DFT results

- amorphous indium-gallium oxide (1:2 In:Ga), O atom (bonded to 3 Ga; 3.32 Å from the defect) at an O vacancy (charge 0; the missing O was bonded to 1 In and 3 Ga; nearest metals Ga at 1.6 Å, Ga at 1.7 Å, Ga at 2.3 Å, In at 2.7 Å and Ga at 3.2 Å): HSE06 on r2SCAN geometries (remark: such values missed their lab check; a learned potential made the glass) quadrupole coupling C_Q of ¹⁷O 6.52 MHz